DFT results

Crystal; Space group; System; Method; Remark; Result
substrate-free 1L 2H-MoSe2 with one P adatom; -; -; r2SCAN+rVV10; "the same atoms are lower as another defect; such values missed their lab check"; "transition level above valence band (+1/0) 0.17 eV; transition level below conduction band (+1/0) 1.40 eV; transition level relative to the vacuum level (+1/0) -5.41 eV; transition level above valence band (0/-1) 1.43 eV; transition level below conduction band (0/-1) 0.14 eV; transition level relative to the vacuum level (0/-1) -4.15 eV"
Hf(NMe2)4 adsorbed on a free monolayer of h-BN; -; associative (non-dissociative) adsorption at 0.74 nm⁻²; r2SCAN+rVV10; -; "net Bader charge on the adsorbate 0.01 e; vacuum level shift on adsorption -0.02 eV"
orthorhombic tantalum monoboride; Cmcm; -; PBEsol + Boltzmann transport; the same calculation in r2SCAN missed its lab check; "phonon-limited resistivity at 295 K (along a) 10.8 μΩ cm; phonon-limited resistivity at 295 K (along b) 7.63 μΩ cm; phonon-limited resistivity at 295 K (along c) 7.29 μΩ cm; phonon-limited resistivity at 295 K (averaged over directions) 8.32 μΩ cm"
diamond cubic Si; Fd-3m; interstitial Zr, charge 0, spin 1, about C3v symmetry, nucleus: Si with 4 Si at 2.35 to 2.36 Å, 5.96 Å from the atom with the most spin, mean of 6 alike; DD-PBE0 on HSE06 geometries; "the ground state is unsure; not fully relaxed"; net spin on the atom (in its Voronoi cell) 0.008 electrons